Calculated properties

r2SCAN gives the (100) surface of KBiO2 (C2/c) (9.6 Å film) a conduction band minimum below the vacuum level of 3.02 eV.